Compound  Symmetry  System  experiment  Functional  Remark  Result
substitutional nitrogen on the sulfur sublattice of an unsupported 2H-MoS$_2$ monolayer at 4% tensile biaxial strain  -  -  -  rev-vdW-DF2  such values missed their lab check  (+/0) donor level above the valence band -0.14 eV; (+/0) donor level below the conduction band 1.04 eV; ε(+1/0) − E$_{vac}$ -6.08 eV; (0/-) acceptor level above the valence band 0.67 eV; (0/-) acceptor level below the conduction band 0.23 eV; ε(0/-1) − E$_{vac}$ -5.27 eV
Si$_2$ON$_2$  Cmc2$_1$  point defect As$_{\mathrm{i}}$  -  G0W0@r²SCAN + r²SCAN relaxation energies  a lower state may be missing; an unsure finite-size correction; the host's gap may be too narrow; not converged with the cell's size; not checked against measurements  (3+/2+) triple donor level above the valence band 0.87 eV; (2+/+) double donor level above the valence band 2.25 eV; (-/3-) transition level above the valence band 5.57 eV
diamond-cubic Ge  -  point defect Al$_{\mathrm{Ge}}$  Ge (Fd-3m): defect level above the valence band = 0.01 eV (for Al, acceptor, substitutional), defect level above the valence band = 0.01 eV (for Al, acceptor ionization energy)  DD-RSH-CAM + a hydrogenic model with r²SCAN's band mass  an unsure finite-size correction; spin-orbit coupling matters here, and is left out; this method missed its lab check  (0/-) acceptor level above the valence band 0.01 eV; (0/-) acceptor level below the conduction band 0.70 eV
4% biaxially stretched free-standing 2H-WSe$_2$ monolayer containing one selenium monovacancy  -  -  -  dielectric-dependent range-separated hybrid r²SCAN  such values missed their lab check  (0/-) acceptor level above the valence band 1.70 eV; (0/-) acceptor level below the conduction band 0.26 eV; ε(0/-1) − E$_{vac}$ -4.15 eV
greenockite (CdS)  -  point defect Sn$_{\mathrm{Cd}}$  -  HSE06 hybrid DFT  a charge may not be stable  (2+/+) double donor level above the valence band 1.46 eV; (2+/+) double donor level below the conduction band 0.77 eV; (+/0) donor level above the valence band 1.53 eV; (+/0) donor level below the conduction band 0.70 eV
wurtzite GaN  P63mc  Sn on Ga's site next to a vacancy of Ga, net spin 3 μB at charge +1 and 2 μB at charge 0  -  HSE06 hybrid DFT  the spin is unsure  (+/0) donor level above the valence band 0.89 eV; (+/0) donor level below the conduction band 2.33 eV
MgO  Fm-3m  vanadium (V, which isn't a vacancy) on Mg's site  -  HSE06 hybrid DFT  less sure for a partly filled d or f shell; the host's gap may be too narrow; this method missed its lab check  (3+/2+) triple donor level above the valence band 0.45 eV; (3+/2+) triple donor level below the conduction band 6.09 eV; (2+/+) double donor level above the valence band 1.79 eV; (2+/+) double donor level below the conduction band 4.75 eV; (+/0) donor level above the valence band 3.69 eV; (+/0) donor level below the conduction band 2.85 eV
β-Ga2O3  C2/m  Hg on Ga's site, in its lowest form at each charge  -  DD-r²SCAN  not checked against measurements  (+/0) donor level above the valence band 1.77 eV; pressure coefficient of the energy separation from the VBM up to the (+1/0) level 11 meV/GPa; linear pressure coefficient of E$_{CBM}$ − ε(+1/0) 34 meV/GPa
ordered Hf$_{0.5}$Zr$_{0.5}$O$_2$  P$\bar{1}$  point defect Cu$_{\mathrm{i}}$, chemically ordered alloy  -  r²SCAN with HSE06 band edges  a lower state may be missing; less sure for a partly filled d or f shell; the host's gap may be too narrow  (3+/2+) triple donor level above the valence band 1.01 eV; (3+/2+) triple donor level below the conduction band 4.37 eV; (2+/+) double donor level above the valence band 2.32 eV; (2+/+) double donor level below the conduction band 3.06 eV; (+/-) transition level above the valence band 4.58 eV; (+/-) transition level below the conduction band 0.80 eV
nitrogen substituting for oxygen in amorphous indium gallium zinc oxide (In:Ga:Zn = 3:1:1)  -  O site, original bond lengths 1.87 Å (Ga) and 2.18, 2.25, 2.30 Å (In)  -  HSE06 hybrid DFT  a learned potential made the glass; not checked against measurements, and a related check on crystals missed; one site in one model  (+/-) transition level above the valence band 1.26 eV
interstitial Cu in amorphous Al$_2$SiO$_5$  -  ground-state site in each structural model, averaged over models  -  DD-PBE0 on r²SCAN geometries  not checked against measurements; a learned potential made the glass  (2+/+) double donor level above the valence band 3.02 eV; (+/-) transition level above the valence band 5.73 eV
monoclinic HfO$_2$  P2$_1$/c  point defect Co$_{\mathrm{i}}$  -  r²SCAN with HSE06 band edges  a lower state may be missing; less sure for a partly filled d or f shell; the host's gap may be too narrow  (2+/+) double donor level above the valence band 3.00 eV; (2+/+) double donor level below the conduction band 2.69 eV; (+/0) donor level above the valence band 4.19 eV; (+/0) donor level below the conduction band 1.49 eV; (0/-) acceptor level above the valence band 4.59 eV; (0/-) acceptor level below the conduction band 1.09 eV
YAG (Y$_3$Al$_5$O$_{12}$)  Ia$\bar{3}$d  point defect Ta$_{\mathrm{i}}$  -  HSE06 hybrid DFT  a lower state may be missing; spin-orbit coupling matters here, and is left out; less sure for a partly filled d or f shell; the host's gap may be too narrow; this method missed its lab check  (4+/3+) transition level above the valence band 3.91 eV; (4+/3+) transition level below the conduction band 2.39 eV; (3+/2+) triple donor level above the valence band 4.54 eV; (3+/2+) triple donor level below the conduction band 1.75 eV; (2+/+) double donor level above the valence band 5.14 eV; (2+/+) double donor level below the conduction band 1.16 eV
w-AlN  -  point defect B$_{\mathrm{N}}$  -  G0W0@r²SCAN + r²SCAN relaxation energies  an unsure finite-size correction; the host's gap may be too narrow; not converged with the cell's size; not checked against measurements  (4+/3+) transition level above the valence band 1.49 eV
MgAl$_2$O$_4$ spinel  -  point defect N$_{\mathrm{O}}$  -  HSE06 hybrid DFT  the host's gap may be too narrow; not checked against measurements  (0/-) acceptor level above the valence band 2.72 eV; (0/-) acceptor level below the conduction band 4.46 eV
t-ZrO$_2$  -  point defect S$_{\mathrm{O}}$  -  r²SCAN with HSE06 band edges  an unsure finite-size correction; the host's gap may be too narrow  (6+/2+) transition level above the valence band 2.46 eV; (6+/2+) transition level below the conduction band 3.25 eV